Computed values

According to PBE+D3(BJ), orthorhombic PbHfCSn [No. 25] has a density of states within about 0.2 eV of the Fermi energy of 0.469 states/eV per atom and a mean Fermi velocity ⟨vF⟩ of 5.059 10⁵ m/s.
According to WC, Ru2Rh3Co3 [P3m1] has a density of states within about 0.2 eV of the Fermi energy of 1.252 states/eV per atom, a DOS spin polarization near EF of -19.39 % and a max. atomic spin moment ms of 1.804 Bohr magnetons.
At the LDA level, cubic HgAg3 [No. 221] (in the HgTi3 lattice) shows a density of states within about 0.2 eV of the Fermi energy of 0.247 states/eV per atom, a mean Fermi velocity ⟨vF⟩ of 13.37 10⁵ m/s, a Voigt–Reuss–Hill shear modulus of 36.09 GPa, a Hill-averaged Young's modulus of 100.5 GPa, an elastic tensor component C11 of 179.8 GPa and an elastic tensor component C12 of 143.0 GPa.
According to PBE, orthorhombic Ta2HfSi6 [No. 21] has a density of states within about 0.2 eV of the Fermi energy of 0.216 states/eV per atom.
At the PBEsol level, β-LiPb (-1.2% [110] uniaxial strain) shows a density of states within about 0.2 eV of the Fermi energy of 0.340 states/eV per atom, a mean Fermi velocity ⟨vF⟩ of 13.90 10⁵ m/s, an elastic strain energy of 0.454 meV/atom and a uniaxial stress σ (positive in tension) of -0.547 GPa.
At the revPBE level, hexagonal MoWRu4Co2 [No. 187] (-1% biaxial strain parallel to (0001)) shows a density of states within about 0.2 eV of the Fermi energy of 1.106 states/eV per atom, a DOS spin polarization near EF of 0.59 % and a max. atomic spin moment ms of 1.364 Bohr magnetons.
According to PBEsol, rhombohedral Ru2Ir2Co [No. 160] (+3% [0001] uniaxial strain) has a density of states within about 0.2 eV of the Fermi energy of 1.134 states/eV per atom, a DOS spin polarization near EF of -10.04 %, a max. atomic spin moment ms of 1.452 Bohr magnetons, an elastic strain energy of 20.16 meV/atom and a uniaxial stress σ (positive in tension) of 16.11 GPa.
According to r2SCAN, rhombohedral chromium(III) selenide [No. 148] (+2.4% biaxial strain parallel to (0001)) (remark: doubtful) has a density of states within about 0.2 eV of the Fermi energy of 0.072 states/eV per atom and a DOS spin polarization near EF of 85.34 %.
According to r2SCAN, NbMoCN [P3m1] (+1.5% uniaxial strain along [0001], other dimensions held) has a density of states within about 0.2 eV of the Fermi energy of 0.306 states/eV per atom and a mean Fermi velocity ⟨vF⟩ of 3.491 10⁵ m/s.
At the r2SCAN level, hexagonal Ir2Si [No. 194] (in the Pt2Si lattice) shows a density of states within about 0.2 eV of the Fermi energy of 0.854 states/eV per atom.
According to optB88-vdW, rhombohedral Ti2CN [No. 166] has a density of states within about 0.2 eV of the Fermi energy of 0.323 states/eV per atom and a mean Fermi velocity ⟨vF⟩ of 6.110 10⁵ m/s.
According to AM05, Cu4SbAs [P4mm] (+1% uniaxial strain along [100]) has a density of states within about 0.2 eV of the Fermi energy of 0.307 states/eV per atom.
At the revPBE level, orthorhombic AgAu2 [No. 71] (-4.5% biaxial strain in (001), no Poisson relaxation) shows a density of states within about 0.2 eV of the Fermi energy of 0.256 states/eV per atom and a mean Fermi velocity ⟨vF⟩ of 12.37 10⁵ m/s.
According to PBE, cubic MnNiAlSn [No. 216] has a density of states within about 0.2 eV of the Fermi energy of 0.684 states/eV per atom, a mean Fermi velocity ⟨vF⟩ of 3.044 10⁵ m/s, a DOS spin polarization near EF of -58.29 % and a max. atomic spin moment ms of 3.246 Bohr magnetons.
At the r2SCAN level, monoclinic W4Mo3 [No. 12] shows a density of states within about 0.2 eV of the Fermi energy of 0.479 states/eV per atom.
At the PBE level, trigonal CrWN2 [No. 164] (+1% [0001] uniaxial strain) (remark: doubtful) shows a density of states within about 0.2 eV of the Fermi energy of 0.656 states/eV per atom, a mean Fermi velocity ⟨vF⟩ of 4.606 10⁵ m/s, an elastic strain energy of 1.860 meV/atom and a uniaxial stress σ (positive in tension) of 6.613 GPa.